Calculated properties

anisotropic Eliashberg theory in r²SCAN predicts that TiTa2Mo [Immm] has an anisotropic Migdal–Eliashberg critical temperature Tc calculated with r²SCAN of 4.2 K.

HSE06 gives M'-type O4TaY a BTE-calculated a-axis lattice thermal conductivity κL at T = 300 K at the HSE06 level of 6.31 W m⁻¹ K⁻¹, a κL along b at 300 K (BTE, HSE06) of 3.88 W m⁻¹ K⁻¹, a c-axis lattice thermal conductivity at 300 K from the Boltzmann transport equation with HSE06 of 6.94 W m⁻¹ K⁻¹, a phonon MFP at 50% of cumulative κL at 300 K from the HSE06 Boltzmann transport equation of 16.8 nm, an average isotopically pure lattice thermal conductivity at 300 K (BTE, HSE06) of 5.73 W m⁻¹ K⁻¹ and a 4ph share of the total scattering rate of heat-carrying phonons at 300 K (HSE06 phonon BTE) of 5.1 %.